DFT results

Crystal	Symmetry	Functional	Remark	Heat of formation [eV/atom]
cubic Ni$_6$BSn$_2$	No. 225	r2SCAN	-	-0.19
tetragonal TaNi$_2$Al$_2$Ge	No. 139	optB88-vdW	doubtful: it includes the strain energy of another functional's geometry	-0.33
hexagonal MgRuO$_3$	No. 182	r2SCAN	-	-1.72
tetragonal ordered CdS$_{0.2}$Te$_{0.8}$	No. 119	r2SCAN	-	-0.60